Calculated properties

AlGa₃P₄ (P4̄3m, #215), Br substituting for P, ordered phase of the alloy | HSE06 | d_NN(Br–Al) at q = +2 2.57 Å | Δr(Br) from the lattice site, q = +2 0.03 Å | d_NN(Br–Al) at q = +1 2.53 Å | Δr(Br) from the lattice site, q = +1 0.04 Å | d_NN(Br–Al) at q = 0 2.46 Å | Δr(Br) from the lattice site, q = 0 0.04 Å
N₅Ta₄ (I4/m, #87), W substituting for Ta | RPBE on r²SCAN geometries (remark: not checked against measurements) | defect formation energy of dissolved W, chemical potentials fixed by bulk W and bulk Ta 2.09 eV
amorphous Ga2O3, Ga atom (bonded to 4 O; 2.66 Å from the defect) at interstitial H (charge -1; as H on metal; nearest metals Ga at 1.6 Å, Ga at 2.0 Å, Ga at 2.7 Å, Ga at 2.9 Å and Ga at 2.9 Å) | HSE06 on r²SCAN geometries (remark: such values missed their lab check; a learned potential made the glass; usually not the lowest form at this charge) | ⁷¹Ga quadrupolar coupling constant C_Q 21.4 MHz
layer of O adatoms on Pd(111), θ_O = 10.1 atoms/nm² | RPBE on rescaled rev-vdW-DF2 geometries (remark: the same calculation in rev-vdW-DF2 missed its lab check on pure metals) | average adsorption energy per O atom relative to H₂O(g) − H₂(g), negative if exothermic 1.88 eV
(100)-oriented Si₀.₅Ge₀.₅ (2×1 surface reconstruction, termination of 1 H/dimer atom), recoil ejection of GeH from the surface, 9.832 eV of recoil energy imparted along the outward normal to the entire GeH moiety, attached via 3 Ge–Si bonds with its Ge lying 1.49 Å beneath the topmost atom, 1.22 nm² simulation cell, 0 K, single run | r²SCAN molecular dynamics | GeH restoring force (t = 113.13 fs) 0.74 eV/Å | GeH restoring force (t = 141.83 fs) 0.80 eV/Å | GeH restoring force (t = 176.63 fs) 0.70 eV/Å
zinc-blende BP, Zr substituting for B, charge state +1, Zr relaxed off-center | PBEsol (partly with r²SCAN force constants) + T-matrix (remark: not checked against measurements; from a small supercell, whose images affect the defect strongly) | frequency of the lowest phonon-scattering resonance, sharp or broad, determined from scattering phase shifts 3.9 THz
zinc-blende GaAs (F-43m), C on As's site next to Si on Ga's site, charge 0, C3v symmetry, local vibrational mode: the highest of 4, shared by the defect's C and Si | HSE06 at r²SCAN's lattice | ω_harm (64-site cell, 1 k-point) 664 cm⁻¹
pre-reaction complex of the gas-phase ligand exchange TaH₂(CH₃)Cl₂ + BH₃ → TaH₃Cl₂ + BH₂CH₃, calculated as a singlet | ωB97X-D3(BJ) | Mayer bond order (MBO) of the additional H–B bond linking the reactants 0.62 | Hirshfeld fragment charge (first reactant) 0.11 e